Calculated properties

Within r2SCAN+rVV10, a freestanding (111)-oriented monoclinic Hf<sub>0.5</sub>Zr<sub>0.5</sub>O<sub>2</sub> (P21/c) thin film with a thickness of 5 cation layers (alternating Hf/Zr planes, under +3% in-plane biaxial strain, no adsorbates) (remark: the same calculation in HSE06 missed its lab check; the k-mesh can miss a band edge) is found to have an ionization energy from the bulk VBM averaged over both surfaces of 7.07 eV.

a free-standing (100) film of 6 cation layers cut from antipolar orthorhombic (Pbca) ZrO2 (indexed on a 10.1 × 5.3 × 5.1 Å cell, with 4 H2O taken up on each face per 27 Å² cell) was studied in r2SCAN+rVV10 (remark: the same calculation in HSE06 missed its lab check; some molecules are loosely bound and turn easily; sensitive to the arrangement of H; the k-mesh can miss a band edge), where its ionization energy from the bulk VBM averaged over both surfaces equals 7.94 eV.

Within one-shot HSE06 on r2SCAN+rVV10 orbitals and geometries, a freestanding HfO<sub>2</sub> membrane with (110) faces and 12 cation layers, derived from the tetragonal P42/nmc polymorph (indices in the a, b, c = 3.6, 3.6, 5.2 Å setting, adsorbate-free) (remark: this method missed its lab check; it may have no barrier to the lower form; only metastable; the k-mesh can miss a band edge) is found to have an ionization energy from the bulk VBM averaged over both surfaces of 8.95 eV.

Within r2SCAN+rVV10, a substrate-free brookite-type TiO<sub>2</sub> film ((111) orientation, 5 cation layers) (indices in the a, b, c = 9.2, 5.4, 5.1 Å setting, adsorbate-free) (remark: not checked against measurements; the k-mesh can miss a band edge) is found to have an average ionization potential of the two surfaces of 7.61 eV, a mean electron affinity of the two faces of 4.79 eV and a theoretical electronic band gap (counting any surface states) of 2.81 eV.

a free-standing θ-Al<sub>2</sub>O<sub>3</sub>(-201) slab (C2/m) with 6 cation layers (indices in the a, b, c = 11.8, 2.9, 5.6 Å setting, adsorbate-free) was studied in HSE06 on r2SCAN+rVV10 geometries (remark: this method missed its lab check; the k-mesh can miss a band edge), where its ionization energy from the bulk VBM averaged over both surfaces equals 9.05 eV.